Computed values

compound  space group  system  functional  remark  result
gas-phase insertion Pt(CH3)2(cod) + SiH2 → Pt(SiH2CH3)(CH3)(cod)  -  cod: 1,5-cyclooctadiene  ωB97X-D3(BJ)  -  Hirshfeld charge on the Pt in the product 0.24 e; Hirshfeld charge on the Si in the product 0.15 e
InGaZnO$_4$  P2/m, #10  Zn$_{Ga}$–Zn$_{Ga}$ pair, Ga and Zn ordered in rows, charge +1, spin 3/2, about Cs symmetry, nucleus: O with 3 Zn at 2.00 to 2.01 Å, with the most spin  HSE06  -  isotropic ¹⁷O hyperfine coupling a -17.9 MHz; axial ¹⁷O hyperfine coupling b (A∥ = a + 2b) -41.4 MHz; quadrupole coupling eQVzz/h of ¹⁷O -13.6 MHz; field-gradient asymmetry η 0.01; net spin on the atom (in its Voronoi cell) 0.831 electrons; net s spin on the atom (in its PAW sphere) 0.013 electrons
H atom transfer from adsorbed (CH$_3$)$_3$CN to the Si-terminated Mo$_5$Si$_3$(110) surface, leaving CH$_3$C(CH$_2$)(CH$_3$)N*  -  -  r2SCAN+rVV10//rev-vdW-DF2  the same calculation in rev-vdW-DF2 missed its lab check; the barrier may be too low, as DFT didn't follow the whole path  activation barrier from the adsorbed reactant 1.71 eV
the reaction Al(N(CH3)2)2(Cp)* → Al(N(CH3)2)(Cp)* + N(CH3)2* on Al/Ni-terminated NiAl(110)  -  -  rev-vdW-DF2  -  Al-N distance in the transition state (breaking bond) 3.30 Å; magnitude of the transition state's imaginary frequency (rigid slab) 61 cm-1; net Bader charge on the adsorbate in the transition state -0.43 e; zero-point correction to the forward barrier -0.05 eV